{"compound": "Sc3In2P4N", "space_group": "Cm, no. 8", "method": "PET-OMAD-S (machine-learned potential)", "remark": "doubtful: the cell and its end members may not have kept one structure", "energy of mixing ΔE_mix (reference states: In2Sc3N5 and In2Sc3P5, both in space group C2/m) [meV per atom]": 74.94}